{"formula": "GaN", "case": "Li_{Ga}-Mn_{Ga}, charge 0, spin 1, about Cs symmetry, nucleus: Ga with 4 N at 1.93 to 2.02 Å, 3.19 Å from the atom with the most spin", "xc": "DD-PBE0 on HSE06 geometries", "quadrupole coupling eQVzz/h of ⁶⁹Ga [MHz]": 20.7, "net spin on the atom (in its Voronoi cell) [electrons]": 0.006}
{"formula": "monoclinic Ga₂O₃", "case": "Be_{Ga}-Mg_{Ga}, charge -1, spin 1/2, on the Ga site with 4 O at a mean 1.84 Å and the Ga site with 6 O at a mean 2.00 Å, about C1 symmetry, nucleus: Ga with 4 O at 1.83 to 1.86 Å, 3.36 Å from the atom with the most spin", "xc": "r2SCAN on HSE06 geometries", "quadrupole coupling eQVzz/h of ⁶⁹Ga [MHz]": -17.0, "net spin on the atom (in its Voronoi cell) [electrons]": -0.001}